1. bare alpha-MoO<sub>3</sub>(010), ligand transfer O* + SOCl2 → O-SOCl* + Cl*, which hands Cl to a top Mo atom (originally bonded to 6 O), periodic surface cell, 1.29 nm² in area: r²SCAN+rVV10 (remark: not checked against measurements; the ligand ends on another atom; the slab may be too thin) best-site reaction energy, ΔE<sub>r</sub>, with the separated reactants as the zero of energy 0.46 eV
2. shorted capacitor of monoclinic (P21/c) HfO2 (001) between Si-ended CoSi2(001) electrodes, 8 cation planes thick, clamped to the polar phase's lattice, twofold axis a along the polar phase's long axis, fluorite-type CoSi2 strained to fit the film, abrupt single-domain model: LDA on r²SCAN+rVV10 geometries (remark: the same calculation in HSE06 missed its lab check; the electrode is strained by up to 5.6%) electron barrier height averaged over both interfaces 0.53 eV, Φ<sub>Bp</sub> (mean of top and bottom interfaces) 3.42 eV
3. gas-phase dissociation ZrEtCl → ZrEt + Cl: B2GP-PLYP-D3(BJ)//ωB97X-D3(BJ) (remark: not checked against measurements; a ground state's spin is unsure) 0 K bond dissociation energy 5.33 eV
4. gaseous NbI4, name: niobium tetraiodide: binary-encounter-Bethe (BEB) theory on Hartree-Fock orbitals with an ωB97M-V threshold (remark: not checked against measurements; its ionization threshold is unsure; Hartree-Fock's electronic state may differ from DFT's) electron-impact ionisation rate coefficient for Maxwellian electrons at kT = 2 eV 1.2e-15 m³/s, electron-impact ionisation rate coefficient for Maxwellian electrons at kT = 3 eV 8.6e-15 m³/s, electron-impact ionisation rate coefficient for Maxwellian electrons at kT = 5 eV 4.9e-14 m³/s, electron-impact ionisation rate coefficient for Maxwellian electrons at kT = 10 eV 2.1e-13 m³/s
5. W (Im-3m), Sc on W's site at the coherent twin boundary on (112): r2SCAN (remark: not checked against measurements) segregation energy at the site closest to the fault plane (negative = bound) -0.040 eV
6. a-InGaZnO<sub>4</sub> functionalized with OH at 6.9 groups/nm², Cl atom (in Cl3Ti; bonded to Ti, and to Ga of the surface) of the adsorbed product of the step O-H* + TiCl4 → O-TiCl3* + HCl, adsorbed at an areal density of 0.86/nm²: r²SCAN+rVV10 (remark: one small patch, and a learned potential made the glass; the surface is metastable, as it has a lower form; the product may have lower forms) interatomic distance between bonded Cl and Ti atoms 2.42 Å, d(Cl–Ga_surf) 2.40 Å, height above the topmost non-hydrogen atom of the adsorbate-free surface 1.3 Å
7. amorphous SiO<sub>2</sub> with 4.1 OH per 100 Å² of surface, reaction [C4H7O2]* + HfCp(NMe2)3 → NMe2* + [C4H7O2]Hf(C5H5)(NMe2)2 (HfCp(NMe2)3 = (cyclopentadienyl)tris(dimethylamido)hafnium) at a full inhibitor layer of butanoic acid (bound by nPrCOOH + OH* → C4H7O2* + H2O; 3.4 per nm²), 1.45 nm² of surface per supercell: optB88-vdW//r²SCAN+rVV10 (remark: not checked against measurements; from a constrained structure, not a true saddle; one patch of a glass that a learned potential made; the slab has a lower form) E<sub>TS</sub> − E(separated reactants) 0.89 eV, activation barrier relative to the adsorbed state 2.09 eV
8. clean TiN(100), reaction HBpin → C6H12BO2* + H* (by C-H scission, on the surface's metal atoms; HBpin = pinacolborane), 1.16 nm² of surface per supercell: RPBE//r²SCAN+rVV10 (remark: r2SCAN+rVV10 missed its lab check on barriers) activation barrier relative to the adsorbed state 2.30 eV, E<sub>TS</sub> − E(separated reactants) 2.48 eV
9. (11-24) symmetric tilt boundary about the [1-100] axis in hexagonal close-packed Hf: r2SCAN (remark: not checked against measurements) bulk work of separation W<sub>sep</sub> for the same planes as the GB 4.40 J/m2
10. amorphous In-Ga-Zn oxide (In:Ga:Zn = 1:1:4), Zn atom (bonded to 4 O; 2.51 Å from the defect) at an O vacancy holding one H (charge -1; as H on metal; the missing O was bonded to 4 Zn; nearest metals Zn at 1.5 Å, Zn at 1.7 Å, In at 2.1 Å, Zn at 2.7 Å and Zn at 3.3 Å): LAK on r²SCAN geometries (remark: such values missed their lab check; a learned potential made the glass; it may ionize in a larger cell; metals trap two of the electrons, and in HSE06 such forms are almost never as stable as charge +1) ⁶⁷Zn NMR quadrupolar coupling parameter C_Q 22.4 MHz
11. amorphous In-Ga-Zn oxide (In:Ga:Zn = 3:1:1), In atom (bonded to 6 O at 2.12 to 2.36 Å), defect-free, quenched sample 3: LAK on r²SCAN geometries (remark: such values missed their lab check, which had only other elements; a learned potential made the glass) C_Q (e²qQ/h) of ¹¹⁵In -209 MHz
12. amorphous In-Ga-Zn-O (In:Ga:Zn = 1:4:1), O atom (bonded to 3 Ga and 1 Zn; to 3 Ga without the defect; 3.38 Å from the defect) at an O vacancy (charge 0; the missing O was bonded to 1 In and 2 Ga; nearest metals In at 1.1 Å, Ga at 1.5 Å, Ga at 3.2 Å, Ga at 3.3 Å and Ga at 3.4 Å): LAK on r²SCAN geometries (remark: such values missed their lab check; a learned potential made the glass; includes a lasting rearrangement of the glass) ¹⁷O QCC (C_Q) -2.31 MHz
13. NiCl<sub>2</sub> (bulk) (R-3m), etch reaction NiCl2(s) + 2 HCOOH(g) → Ni(HCOO)2(g) + 2 HCl(g): HSE06-D3(BJ)//r²SCAN+rVV10 (remark: only r2SCAN+rVV10 has a lab check's verdict; another spin state is close in energy) overall reaction energy per removed atom 3.01 eV
14. amorphous SiOCN containing 11 atomic percent hydrogen (modeled as Si<sub>40</sub>O<sub>40</sub>N<sub>18</sub>C<sub>10</sub>H<sub>14</sub>), one He atom: rev-vdW-DF2 on r²SCAN+rVV10 geometries (remark: not checked against measurements; the glass is a bond-switching model) E(host + gas) − E(host) − E(free gas) at the most stable site (median of 5 cells) -0.06 eV
15. Mo(PF)* → Mo* + PF* on the Mo(110) surface: r²SCAN+rVV10//rev-vdW-DF2 (remark: the same calculation in rev-vdW-DF2 missed its lab check) energy barrier for the surface reaction from the adsorbed initial state 0.83 eV
16. ZnO (space group P63mc) with 2.08% Ga occupancy of the Zn sites (8.8×10²⁰ Ga atoms per cm³), periodically repeated neutral dopants, lattice constants fixed at the undoped r2SCAN values, no SOC: HSE06 on r²SCAN geometries (remark: not checked against measurements) rigid-band E<sub>F</sub> − E<sub>CBM</sub> of the pure host at equal electron concentration 1.011 eV, rigid-band density of states at the Fermi level of the undoped host at the same electron concentration 1.7e+21 per eV per cm³
17. clean amorphous Al<sub>2</sub>O<sub>3</sub>, (dimethylamino)trimethylsilane adsorbed, 1.11 nm² of surface per supercell: r²SCAN+rVV10 (remark: one patch of a glass that a learned potential made) nearest-neighbour distance from the molecule's N to surface Al 2.01 Å, maximum adsorption-induced Si–N bond stretching in the molecule 6 %, net Bader charge of the adsorbed molecule 0.01 e
18. bare Ru(0001) surface, reaction Ti(NMe2)4 → C8H23N4Ti* + H* (by C-H scission; Ti(NMe2)4 = tetrakis(dimethylamido)titanium) at a full inhibitor layer of acetic acid (bound by AcOH → C2H3O2* + ½ H2; 7.6 per nm²), 1.57 nm² of surface per supercell: rev-vdW-DF2//r²SCAN+rVV10 (remark: not checked against measurements; from a constrained structure, not a true saddle; the inhibitors move aside, over an unknown barrier) E<sub>TS</sub> − E(separated reactants) 3.83 eV, activation barrier relative to the adsorbed state 4.30 eV, shift of the transition-state energy by the inhibitor, inhibited less uninhibited surface, each at its best site 6.47 eV
19. cristobalite-like germanium(IV) selenide (I-42d), substitutional B impurity at the Ge site (B<sub>Ge</sub>), dopant-favourable growth limit, (Δμ_B, Δμ_Ge) = (-0.44, -0.84) eV with respect to the elements: r²SCAN+rVV10 with HSE06 band edges (remark: not checked against measurements) energy of formation for net charge +1 with the electron chemical potential at the VBM 0.64 eV, energy of formation for net charge -1 with the electron chemical potential at the VBM 1.38 eV, ΔH<sub>f</sub> (E<sub>F</sub> = E<sub>VBM</sub> + E<sub>g</sub>/2) 0.19 eV
20. amorphous In-Ga-Zn-O (In:Ga:Zn = 1:3:2), O atom (neighbours Ga at 1.84 Å (which has 4 O), Ga at 1.88 Å (4 O), Zn at 1.96 Å (5 O); H at 2.25 Å; 2.25 Å from the defect) at interstitial H (charge 0; as H on metal; nearest metals Zn at 1.6 Å, In at 2.2 Å, Ga at 2.5 Å, Ga at 3.1 Å and Ga at 3.2 Å): HSE06 on r²SCAN geometries (remark: a learned potential made the glass; the structure isn't a minimum in HSE06; this form is never the stable one in HSE06) ¹⁷O a<sub>iso</sub> -4.7 MHz, ¹⁷O hyperfine principal value (smallest in magnitude) 28.2 MHz, principal ¹⁷O hyperfine coupling constant of intermediate magnitude 28.4 MHz, largest-magnitude principal value of the ¹⁷O hyperfine tensor -70.6 MHz
21. oxygen vacancy near the a-SiO<sub>2</sub>/a-InGaZnO<sub>4</sub> interface (model 2), interface 1, depth 6.6 Å into a-InGaZnO<sub>4</sub>, CN(Ga) = 3, CN(In) = 1, Fermi energy at the a-InGaZnO<sub>4</sub> VBM, molecular O<sub>2</sub> as reference: r2SCAN (remark: one site in one model; not checked against measurements) formation energy (q = +1) 3.81 eV, formation energy (q = 0) 4.93 eV
22. gaseous AlHMe, name: hydrido(methyl)aluminium: binary-encounter-Bethe (BEB) theory on Hartree-Fock orbitals with an ωB97M-V threshold (remark: not checked against measurements) peak value of the total electron ionisation cross-section Q<sub>ion</sub> 7.25 Å², incident electron energy at maximum ionization cross section 57 eV
23. Y-doped layered hexagonal Al<sub>0.75</sub>Sc<sub>0.25</sub>N (8.33% of cation sites, layers held flat), Al<sub>32</sub>Sc<sub>12</sub>Y<sub>4</sub>N<sub>48</sub> SQS supercell, one configuration, coherent with wurtzite (0001) at +1% biaxial strain: LDA (remark: not checked against measurements) energy relative to the wurtzite film 168.4 meV per formula unit
24. GeSi<sub>3</sub> (P-4m2), substitutional Bi impurity at the Si site (Bi<sub>Si</sub>), ordered alloy, 2g site coordinated by 2 Si and 2 Ge, mean distance 2.38 Å: DD-RSH-CAM (remark: a further charge may be stable; this method missed its lab check) highest stable charge q 1 e, lower limit of the stable charge states 0.00 e
25. hexafluoroacetylacetone (enol) adsorbed on bare anatase TiO2(101), adsorbed as the whole molecule, 0.86 per square nanometre: rev-vdW-DF2//r²SCAN+rVV10 (remark: not checked against measurements; at best metastable, as a reacted form is lower in r2SCAN+rVV10) ΔE<sub>ads</sub> (negative means binding) -0.71 eV
26. the gas-phase reaction MgCp(OH) → MgCp + OH: a collision-limit estimate on r²SCAN-D4//PBE0-D3(BJ) (remark: not checked against measurements) upper-limit estimate of log10(k<sub>∞</sub> / s⁻¹) at T = 200 °C -31.8, upper-limit estimate of log10(k<sub>∞</sub> / s⁻¹) at T = 300 °C -23.4, upper-limit estimate of log10(k<sub>∞</sub> / s⁻¹) at T = 400 °C -17.5
27. anti-aligned PtSe<sub>2</sub> bilayer with a lateral offset midway between those of AbC AcB and AbC BaC stacking, planes listed from the bottom, A/B/C for anions, doped via symmetric top and back gates, Fermi-Dirac smearing of 300 K, atomic coordinates frozen: LDA (remark: not checked against measurements) electronic free energy relative to AbC AcB stacking with 3×10¹³ holes per cm² 37.73 meV per unit cell, electronic free energy relative to AbC AcB stacking with 1×10¹³ holes per cm² 37.16 meV per unit cell, electronic free energy relative to AbC AcB stacking with 0.3×10¹³ holes per cm² 36.88 meV per unit cell, electronic free energy relative to AbC AcB stacking with no carriers 36.75 meV per unit cell, electronic free energy relative to AbC AcB stacking with 0.3×10¹³ electrons per cm² 36.57 meV per unit cell, electronic free energy relative to AbC AcB stacking with 1×10¹³ electrons per cm² 36.17 meV per unit cell
28. amorphous In-Ga-Zn-O (In:Ga:Zn = 4:1:1), H atom (neighbours In at 1.80 Å (which has 4 O), In at 2.03 Å (4 O); nearest O at 2.66 and 2.68 Å) at an O vacancy holding one H (charge +1; as H on metal; the missing O was bonded to 4 In; nearest metals In at 2.0 Å, In at 2.1 Å, In at 2.2 Å, In at 2.8 Å and In at 3.7 Å): HSE06 on r²SCAN geometries (remark: such values missed their lab check, which had only other elements; a learned potential made the glass) nuclear quadrupole coupling constant C_Q of ²H 0.052 MHz, asymmetry parameter η of the electric field gradient tensor 0.37
29. indium monophosphide (F-43m), C_In at the ISF on the (111) plane, charge state +1: HSE06 on r²SCAN geometries (VASP) (remark: not checked against measurements; uncertain by about 0.005 eV from the potential step across the fault) dopant segregation energy at the site closest to the fault plane, taken from the side of the polar fault with the lower dopant energy, negative values meaning segregation is favored 0.018 eV, minimum segregation energy over sites near the planar fault, for the side of the polar fault on which the defect has the lower energy, negative if bound to the fault -0.030 eV
30. hydroxylated m-ZrO<sub>2</sub>(-111) (4.5 bridging OH/nm²) after adsorption of 4.5 HCl/nm², reaction HCl(g) → HCl(surface, split or whole), periodic surface cell, 1.33 nm² in area: RPBE//r²SCAN+rVV10 (remark: not checked against measurements; a rebuilt layer, which a real surface needn't reach) mean energy change of the reaction on going from zero to this coverage -0.86 eV, interval-averaged reaction energy (coverage from 3.0/nm² to the current coverage) -0.40 eV
31. Kr + Zr system (two neutral atoms in free space), lowest-energy state found, separate α and β spatial orbitals: scalar-relativistic MP2 (remark: unlike r2SCAN's) difference between the numbers of majority- and minority-spin electrons at 2.6 Å 2, difference between the numbers of majority- and minority-spin electrons at 2.8 Å 2, difference between the numbers of majority- and minority-spin electrons at 3 Å 2
32. reaction of adsorbed Al(CH<sub>3</sub>) with adsorbed H to give adsorbed Al and adsorbed CH<sub>4</sub> on the Al/Ir-terminated (110) surface of IrAl: rev-vdW-DF2 d(Al–C) at the transition state for the bond being cleaved 2.15 Å, C–H distance in the transition state, forming bond 1.41 Å, absolute value of the transition-state imaginary frequency, frozen slab 1316 cm^-1, q<sub>Bader</sub>(ads) at the TS 1.30 e, ZPE correction to E<sub>a</sub>,fwd -0.02 eV